r2SCAN+rVV10 shifted to the HSE06 gap predicts that C16H22N2O20P4Zn3 (P-1) has a direct optical absorption onset E_onset at 1 μm⁻¹ of 4.34 eV, a computed E_onset − Eg of 0.03 eV, a direct optical absorption onset E_onset at 10 μm⁻¹ of 5.03 eV, an α_dir(589 nm) of 0.00 per μm and an ideal PCE at 0.5 μm absorber thickness (direct transitions only) of 0.0 %. r2SCAN+rVV10 shifted to the HSE06 gap gives C8H16N2O4 (P21) a direct optical absorption onset E_onset at 1 μm⁻¹ of 6.35 eV, a computed E_onset − Eg of 0.15 eV, a direct optical absorption onset E_onset at 10 μm⁻¹ of 6.48 eV, an α_dir(589 nm) of 0.00 per μm and an ideal PCE at 0.5 μm absorber thickness (direct transitions only) of 0.0 %. r2SCAN shifted to the HSE06 gap gives Pu2O(PO4)2 (Cmce) a direct optical absorption onset E_onset at 1 μm⁻¹ of 3.10 eV, a computed E_onset − Eg of 0.01 eV, a direct optical absorption onset E_onset at 10 μm⁻¹ of 3.17 eV, an α_dir(589 nm) of 0.00 per μm and an ideal PCE at 0.5 μm absorber thickness (direct transitions only) of 3.5 %. r2SCAN+rVV10 shifted to the HSE06 gap gives C5H9Cl5MoNO2 (P21) a direct optical absorption onset E_onset at 1 μm⁻¹ of 4.44 eV, a computed E_onset − Eg of 1.44 eV, a direct optical absorption onset E_onset at 10 μm⁻¹ of 4.79 eV, an α_dir(589 nm) of 0.00 per μm and an ideal PCE at 0.5 μm absorber thickness (direct transitions only) of 0.2 %.